Calculated properties

HfAgZn2 in F-43m by PET-OMat-S (machine-learned potential) -> G_H 24.67 GPa, VRH-averaged elastic modulus E 68.67 GPa, C11 119.7 GPa, C12 98.68 GPa, C44 43.19 GPa, Poisson's ratio (Hill) 0.392
Ti3Si in No. 139 by BEEF-vdW -> atomic volume 16 A^3/atom
LaFe2Si in No. 12 by DFT (LDA) -> net spin moment 0.8 Bohr magnetons per atom
Mg2LaPd2 in No. 139 by rVV10 -> atomic volume 22 A^3/atom
FeN2 (iron dinitride) in No. 58, cell parameters taken from RuN2 by DFT (r2SCAN) -> N(E) within ~0.2 eV of E_F 0.523 states/eV per atom, spin polarization near the Fermi level -47.63 %, maximum local spin moment 2.783 μB
SrAlGaSe4 in Ama2, on the lattice of BaAlGaSe4 by DFT (r2SCAN) -> low-frequency dielectric constant 11
Mo5Pt in No. 65 by PET-MAD-S 1.6 (machine-learned potential) (remark: without LO-TO splitting) -> highest Γ-point phonon frequency 215 cm^-1
Li3TaSe2Te2 in No. 35 by GAM -> softest optical mode frequency at q = 0 (negative if unstable) 33.27 cm^-1